Simulation summary

Crystal	Symmetry	System	Functional	Remark	Result	measured
Zr₂Si	I4/mcm, no. 140	uniaxial strain ∥ [110]: +2.4%	rVV10	-	density of states within about 0.2 eV of the Fermi energy 0.510 states/eV per atom	-
Ti₂FeIrCo₂Al₂	P4̄m2, no. 115	-	WC	-	density of states within about 0.2 eV of the Fermi energy 0.494 states/eV per atom; DOS spin polarization near EF 61.73 %; highest spin magnetic moment among all atomic sites 0.459 Bohr magnetons	-
hexagonal ZrO	P6̄2m, no. 189	at a pressure of 10 GPa	TPSS	-	density of states within about 0.2 eV of the Fermi energy 0.034 states/eV per atom	-
NiPd2Sn4	Cm	-4.5% biaxial strain in the (010) plane	HISS	-	density of states within about 0.2 eV of the Fermi energy 0.317 states/eV per atom	-
TiZrNbN₂	R3m, no. 160	-	DFT-PBEsol	-	density of states within about 0.2 eV of the Fermi energy 0.420 states/eV per atom	-
NiIr₇	I4/mmm, no. 139	constrained to the NiCu₇ lattice	WC	-	density of states within about 0.2 eV of the Fermi energy 0.861 states/eV per atom	-
La₄PTe₃	R3̄m, no. 166	-	DFT-r2SCAN	-	density of states within about 0.2 eV of the Fermi energy 0.509 states/eV per atom; energy relative to the Cmmm phase 4.35 meV atom⁻¹	-
Ta₂W₃	R3̄m, no. 166	-	vdW-DF-cx	-	density of states within about 0.2 eV of the Fermi energy 0.504 states/eV per atom	-
Eu₂MgZnAl₆	C222, no. 21	-	DFT-PBEsol	-	density of states within about 0.2 eV of the Fermi energy 0.886 states/eV per atom; DOS spin polarization near EF 71.16 %; highest spin magnetic moment among all atomic sites 6.792 Bohr magnetons	-
NiFe₂TiO₆	R3, no. 146	-	r2SCAN-L	-	density of states within about 0.2 eV of the Fermi energy 0.928 states/eV per atom; DOS spin polarization near EF -15.46 %; highest spin magnetic moment among all atomic sites 3.739 Bohr magnetons	-
WRu₄NiAl₂	R3̄m, no. 166	biaxial ε∥ = -2.4%, (101̄0) plane	DFT-PBEsol	-	density of states within about 0.2 eV of the Fermi energy 0.687 states/eV per atom; E_strained − E_unstrained 23.34 meV atom⁻¹; mean biaxial stress (tension positive) -12.05 GPa	-
BaZrPd2Sb2	P-3m1	-	DFT-HSE06	-	density of states within about 0.2 eV of the Fermi energy 0.284 states/eV per atom	-
W₅Mo₄Fe	P4/mmm, no. 123	constrained to the Nb₅Mo₄Fe lattice	DFT-PBEsol	-	density of states within about 0.2 eV of the Fermi energy 0.611 states/eV per atom; DOS spin polarization near EF -1.72 %; highest spin magnetic moment among all atomic sites 2.067 Bohr magnetons	-
gamma-TiAl	P4/mmm, no. 123	applied [110]–[001] shear of +3%	v2-sregTM	-	density of states within about 0.2 eV of the Fermi energy 0.871 states/eV per atom; average vF 3.771 10⁵ m/s	-
Ti4WCu3	P4/mmm	-	PBEsol+SOC	-	density of states within about 0.2 eV of the Fermi energy 1.000 states/eV per atom; highest spin magnetic moment among all atomic sites 0.659 Bohr magnetons; max. abs. orbital moment on a single atom 0.006 Bohr magnetons	-
Y₂NP	P4/nmm, no. 129	at a pressure of 2 GPa	DFT-PBEsol	-	density of states within about 0.2 eV of the Fermi energy 0.119 states/eV per atom	-
PdCuSn₄	P4/mmm, no. 123	-	mBEEF	-	density of states within about 0.2 eV of the Fermi energy 0.319 states/eV per atom	-
CoIrSi	P6₃/mmc, no. 194	constrained to the CoNiSi lattice	optB88-vdW	-	density of states within about 0.2 eV of the Fermi energy 0.529 states/eV per atom; highest spin magnetic moment among all atomic sites 0.000 Bohr magnetons	-
CoFe	Cmme	-	DFT (LDA)	-	density of states within about 0.2 eV of the Fermi energy 1.299 states/eV per atom; average vF 2.507 10⁵ m/s; DOS spin polarization near EF -49.91 %; highest spin magnetic moment among all atomic sites 2.324 Bohr magnetons	CoFe (Pm-3m): ordered moment = 2.9 μB (for Fe)
hexagonal close-packed Al	-	applied [0001]–[112̄0] shear of +3.6%	DFT-HSE06	-	density of states within about 0.2 eV of the Fermi energy 0.355 states/eV per atom; average vF 16.45 10⁵ m/s	-
Ta₂W₃Ru₄	P3̄m1, no. 164	-	DFT-r2SCAN	-	density of states within about 0.2 eV of the Fermi energy 0.995 states/eV per atom	-
Rh₈Cu	I4/mmm, no. 139	applied [001]–[100] shear of +3%	GAM	-	density of states within about 0.2 eV of the Fermi energy 1.864 states/eV per atom	-
DyLi2Pb	Fm-3m	on the lattice of DyPd2Pb	DFT-HSE06	-	density of states within about 0.2 eV of the Fermi energy 0.982 states/eV per atom; DOS spin polarization near EF -88.76 %; highest spin magnetic moment among all atomic sites 4.143 Bohr magnetons	-
Ca3Ag4In2	C2/m	+1.2% uniaxial strain along [100]	DFT-r2SCAN	-	density of states within about 0.2 eV of the Fermi energy 0.535 states/eV per atom; E_strained − E_unstrained 0.465 meV atom⁻¹; axial stress under uniaxial loading (tensile positive) 0.441 GPa	-
WCo₆	I4/mmm, no. 139	-	DFT-PBEsol	doubtful	density of states within about 0.2 eV of the Fermi energy 1.161 states/eV per atom	-
Mn3AlB4	Pmmm	-	r2SCAN+rVV10	-	density of states within about 0.2 eV of the Fermi energy 0.539 states/eV per atom; DOS spin polarization near EF -51.23 %; highest spin magnetic moment among all atomic sites 2.457 Bohr magnetons	-
VAu₂	P6/mmm, no. 191	-	DFT-PBEsol	not the ground state; doubtful	density of states within about 0.2 eV of the Fermi energy 0.686 states/eV per atom; average vF 3.050 10⁵ m/s; G_VRH 49.08 GPa; E_VRH 135.8 GPa; single-crystal elastic constant C11 290.8 GPa; single-crystal elastic constant C12 211.2 GPa	-
IrCu₂Al₄	Cmmm, no. 65	at a pressure of 1.5 GPa	v2-sregTM	-	density of states within about 0.2 eV of the Fermi energy 0.244 states/eV per atom	-
CaYAg₂Ga₄	Amm2, no. 38	uniaxial strain ∥ [100]: -1.5%	LAK	-	density of states within about 0.2 eV of the Fermi energy 0.283 states/eV per atom	-
purple plague (AuAl₂)	-	-	r2SCAN+D4	-	density of states within about 0.2 eV of the Fermi energy 0.293 states/eV per atom; average vF 11.27 10⁵ m/s; G_VRH 45.97 GPa; E_VRH 122.6 GPa; single-crystal elastic constant C11 165.8 GPa; single-crystal elastic constant C12 101.3 GPa	-
NiTaNb₂W₄	C2/m, no. 12	constrained to the TiTaNb₂W₄ lattice	DFT-PBEsol	-	density of states within about 0.2 eV of the Fermi energy 0.828 states/eV per atom	-
ScAuGa	P-62m	-	DFT (LDA)	-	density of states within about 0.2 eV of the Fermi energy 0.288 states/eV per atom	-